## Ag3Al (C2/m)
r2SCAN results
unit-cell edge length a: 5.732 Å
b-axis length: 5.731 Å
unit-cell parameter c: 8.590 Å

## SnGe5Si2 (Amm2), C substituting for Si, 1 in 8
r²SCAN0 results
remark: doubtful
calculated largest energy gap near the Fermi level: 0.857 eV
calculated E_LUMO − E_HOMO: 0.857 eV